Simulation summary

crystal	space group	case	functional	remark	result
Al₂Mo₃	P4/mbm	-	r2SCAN+rVV10	-	electronic DOS in a window of about ±0.2 eV centered on the Fermi energy 0.743 states/eV per atom
Ti₂ZrScP₂	I4mm	-	HSE	-	electronic DOS in a window of about ±0.2 eV centered on the Fermi energy 0.481 states/eV per atom
body-centered cubic Ba	-	-	r²SCAN	-	electronic DOS in a window of about ±0.2 eV centered on the Fermi energy 1.260 states/eV per atom; ⟨v_F⟩ 3.891 10⁵ m/s; ħω_p (directional average) 2.884 eV; mean ρ_0 × λ over crystal directions 25.77 10⁻¹⁶ Ω m²
NbW₂TiC₂	Pm	-	r2SCAN+rVV10	-	electronic DOS in a window of about ±0.2 eV centered on the Fermi energy 0.360 states/eV per atom
Ti2Ni2Cu2InAl	P-4m2	-	r2SCAN+rVV10	-	electronic DOS in a window of about ±0.2 eV centered on the Fermi energy 0.488 states/eV per atom
AgWNbTi	Pmmm	-	r²SCAN	-	electronic DOS in a window of about ±0.2 eV centered on the Fermi energy 0.865 states/eV per atom; ⟨v_F⟩ 3.652 10⁵ m/s; ħω_p (directional average) 4.843 eV; mean ρ_0 × λ over crystal directions 9.453 10⁻¹⁶ Ω m²
NbHf₂ZrN₄	P4/mmm	-	r²SCAN	-	electronic DOS in a window of about ±0.2 eV centered on the Fermi energy 0.341 states/eV per atom
In₂B₃Sb₅	R3m	-	mTASK	doubtful	electronic DOS in a window of about ±0.2 eV centered on the Fermi energy 0.356 states/eV per atom
CaGeN	P4/nmm	+3% uniaxial strain parallel to [001]	GGA-PBEsol	-	electronic DOS in a window of about ±0.2 eV centered on the Fermi energy 0.176 states/eV per atom; strain energy 10.42 meV per atom; axial stress under uniaxial loading (tensile positive) 6.745 GPa
Sc₂Si	Cmcm	-	HSE03+SOC	-	electronic DOS in a window of about ±0.2 eV centered on the Fermi energy 0.372 states/eV per atom
CdZn2Ga	P4/mmm	-	HSE	-	electronic DOS in a window of about ±0.2 eV centered on the Fermi energy 0.227 states/eV per atom; c11 51.70 GPa; c12 55.92 GPa; c13 37.73 GPa; c33 174.7 GPa; c44 33.20 GPa
MnZr₃O	Pm-3m	-	PBEsol+U	-	electronic DOS in a window of about ±0.2 eV centered on the Fermi energy 0.987 states/eV per atom; spin polarization around the Fermi energy -35.05 %; maximum site-projected spin moment 4.526 μB
NiV	P2₁/m	-0.8% uniaxial strain parallel to [010]	GGA-PBEsol	-	electronic DOS in a window of about ±0.2 eV centered on the Fermi energy 1.219 states/eV per atom; ⟨v_F⟩ 2.496 10⁵ m/s; strain energy 0.703 meV per atom; axial stress under uniaxial loading (tensile positive) -2.546 GPa
In₂ScBa	P4/mmm	-	vdW-DF-cx	-	electronic DOS in a window of about ±0.2 eV centered on the Fermi energy 0.755 states/eV per atom; ⟨v_F⟩ 3.907 10⁵ m/s
PtScMg	Cmcm	biaxial ε_∥ = -1.5%, (001) plane	MN12-SX	-	electronic DOS in a window of about ±0.2 eV centered on the Fermi energy 0.464 states/eV per atom
Y3IrPd2Al3	P-62m	-	r²SCAN	-	electronic DOS in a window of about ±0.2 eV centered on the Fermi energy 0.619 states/eV per atom